scalar-relativistic PBE0 gives an isolated neutral H–Bi atom pair (b = 0 trajectory on the lowest electronic state found, as a function of relative translational energy) (remark: not checked against measurements) a minimum approach distance at an energy of 300 eV of 0.3904 angstrom, a minimum approach distance at an energy of 1000 eV of 0.2321 angstrom and a minimum approach distance at an energy of 3000 eV of 0.1349 angstrom.
DFT (r2SCAN) predicts that an In atom (bonded to 4 O; 3.08 Å from the defect) at an O vacancy holding one H (charge -1; as H on metal; the missing O was bonded to 3 In and 1 Ga; nearest metals In at 2.1 Å, Ga at 2.2 Å, In at 2.5 Å, In at 2.7 Å and In at 3.7 Å) in amorphous In-Ga-O with In:Ga = 3:1 (remark: such values missed their lab check, which had only other elements; a learned potential made the glass; it may ionize in a larger cell; metals trap two of the electrons, and in HSE06 such forms are almost never as stable as charge +1) has a ¹¹⁵In quadrupole coupling C_Q (eQV_zz/h) of -232 MHz and a quadrupole asymmetry parameter η of 0.47.